In the lab, Na2Se (Fm-3m) shows a = 6.809 Å (antifluorite). Within PBE, antifluorite Na2Se (space group Fm-3m) is found to have a unit cell dimension a of 6.852 Å.
Experimentally, CsCaCl3 (Pm-3m) has a = 5.396 Å (perovskite). cubic perovskite CsCaCl3 (space group Pm-3m) was studied in HSE06, where its unit cell dimension a equals 5.442 Å.
In experiments on HfO2 (P21/c), the band gap is 6.0 eV (monoclinic, approximate). Within B3LYP, monoclinic HfO2 (space group P21/c) (on the r2SCAN structure) is found to have a calculated bandgap energy of 6.00 eV.
Experiment gives Yb (Fm-3m) a = 5.46 Å (fcc, 298 K). Within rev-vdW-DF2, Yb (space group Fm-3m) is found to have a unit cell dimension a of 5.106 Å.